KRb3Na2Ir2Br12 (space group Cm) was studied in DFT-PBEsol, where its average distance d_avg from Rb to the 9 nearest atoms equals 3.599 Å and its average distance d_avg from K to the 9 nearest atoms equals 3.547 Å.